Simulation summary

Sc-doped m-HfO2 (P21/c), 6.25 cat% Sc, with 1.56% compensating O vacancies, clamped to the polar phase's (001) plane at +3% biaxial strain, in its own lowest orientation, one quasi-random Hf30Sc2O63 cell
functional: DFT (PBEsol)
remark: not checked against measurements
orientationally averaged static dielectric constant, clamped cell: 18.5
low-frequency clamped dielectric constant normal to the film, long and twofold axes in-plane: 20.2
orientationally averaged ε_∞: 4.90
smallest principal static relative permittivity, strain-clamped: 16.0
intermediate principal static dielectric constant at constant strain: 19.2
highest principal static relative permittivity at constant strain: 20.3